{"formula": "GdOs2B2", "sg": "Fddd", "xc": "r2SCAN meta-GGA", "ΔHf [eV per atom]": -0.51}
{"formula": "CsGeCl3", "sg": "P212121", "xc": "r2SCAN+rVV10", "ΔHf [eV per atom]": -1.58}